Crystal, Case, Functional, Remark, "Energy of the crystal that it was cut from relative to the bulk α (corundum, R-3c) phase [meV per cation]"
a free-standing (010) film of 3 cation layers cut from θ (C2/m) Al2O3, "indexed on a 11.8 × 2.9 × 5.6 Å cell, bare", r²SCAN+rVV10, not checked against measurements, 76.9